| Formula | Case | Method | Remark | Result |
|---|---|---|---|---|
| amorphous TiO2 surface bearing 4.1 OH groups per nm² | bis(tert-butylimido)bis(dimethylamido)molybdenum adsorbed, 1.46 nm² cell, gas at 10 Pa | transition-state theory on r2SCAN+rVV10 | not checked against measurements; one patch of a glass that a learned potential made | log10 of the equilibrium fractional coverage by the intact molecule, ignoring reactions (250 °C) -4.1 |
| diamond (carbon) | F_C, charge +2, spin 1/2, about C3v symmetry, nucleus: C with 1 F at 1.46 Å and 3 C at 1.51 Å, 2.93 Å from the atom with the most spin | DD-PBE0 on HSE06 geometries | - | isotropic ¹³C hyperfine coupling a 8.03 MHz; axial ¹³C hyperfine coupling b (A∥ = a + 2b) 5.78 MHz; net spin on the atom (in its Voronoi cell) 0.043 electrons |